Calculations on Li<sub>2</sub>HgSnSeTe<sub>3</sub> [Cm] (under uniaxial strain of +1.6% in the [010] direction) with HSE06 hybrid DFT yield an average volume per atom of 31 Å^3/atom.
Calculations on BeZnSeTe [Pmm2] (under uniaxial strain of +1% in the [001] direction) with r2SCAN meta-GGA yield a longest center-to-vertex distance in the Zn coordination polyhedron of 2.599 angstrom and an average strain perpendicular to the loading direction of -0.326 %.
Calculations on InGaSb<sub>2</sub> [C222] with DFT-LDA yield a density of states within about 0.2 eV of the Fermi energy of 0.394 states/eV per atom and a mean Fermi speed of 10.55 10⁵ m/s.
With MACE-MPA-0+D3(BJ) (machine-learned potential), we obtain for CaVZnF<sub>6</sub> [P312] a G<sub>H</sub> of 31.30 GPa, a Young's modulus (Voigt–Reuss–Hill average) of 83.16 GPa, an elastic stiffness c11 of 128.0 GPa, an elastic stiffness c12 of 68.04 GPa, an elastic stiffness c13 of 67.24 GPa and an elastic stiffness c33 of 85.55 GPa.
With optB88-vdW, we obtain for thortveitite-type scandium pyrogermanate [C2/m] ((100)-plane biaxial strain: -3%) an E(ε) − E(0) of 13.28 meV/atom and an average in-plane stress (σ<sub>xx</sub> + σ<sub>yy</sub>)/2 (tensile > 0) of -5.559 GPa.
Calculations on Pb<sub>4</sub>SSe<sub>3</sub> [P4/mmm] with HLE16 yield a computed band-gap energy of 1.4 eV.
Calculations on scandium tantalate [Pnc2] with GGA-PBEsol yield a static relative permittivity of 26.
Calculations on La<sub>2</sub>AsSe [Pmmn] with OFR2 (remark: doubtful: it includes the strain energy of another functional's geometry) yield an E<sub>f</sub> of -2.0 eV/atom.
With HSE06 hybrid DFT, we obtain for In<sub>3</sub>Al<sub>2</sub>P<sub>3</sub>Sb<sub>2</sub> [R3m] (lattice fixed to that of In<sub>3</sub>Al<sub>2</sub>As<sub>3</sub>Sb<sub>2</sub>) a computed band-gap energy of 0.0 eV.
Calculations on Ca3GeF2 [Cmcm] with DFT-LDA yield an average volume per atom of 21 Å^3/atom.
With r2SCAN+SOC, we obtain for WSi5C6 [C222] an average volume per atom of 11 Å^3/atom.
With DFT-LDA, we obtain for Y2O2Se [P-3m1] (+1.2% biaxial strain in the (0001) plane) an E(ε) − E(0) of 3.456 meV/atom and an average in-plane stress (σ<sub>xx</sub> + σ<sub>yy</sub>)/2 (tensile > 0) of 2.833 GPa.
With PBEsol+DMFT, we obtain for RuGa<sub>2</sub>Al<sub>6</sub> [P-62m] a computed band-gap energy of 0.0 eV.
Calculations on Sc<sub>6</sub>Ir<sub>3</sub>RuTl<sub>2</sub> [I4mm] with r2SCAN meta-GGA yield a crystal density of 10.01 g cm⁻³, an average nearest-neighbor distance ⟨d<sub>NN</sub>⟩ of 2.829 angstrom, a unit-cell edge length a of 4.512 angstrom, a unit-cell parameter c of 22.10 angstrom, an average distance from Ru to its 8 nearest neighbors of 2.765 angstrom and an average distance from Ir to its 8 nearest neighbors of 2.785 angstrom.
Calculations on Au<sub>2</sub>CuAgIn<sub>8</sub> [I4/mmm] with BEEF-vdW yield a density of states within about 0.4 eV of the Fermi energy of 0.380 states/eV per atom and an E<sub>mix</sub> (ref. AuCuIn<sub>4</sub> and AuAgIn<sub>4</sub>, both P4/mmm) of 0.990 meV/atom.
Calculations on FeInAl<sub>2</sub> [I4/mmm] with RPA@PBEsol (remark: doubtful: it includes the strain energy of another functional's geometry) yield an E<sub>f</sub> of 0.1 eV/atom.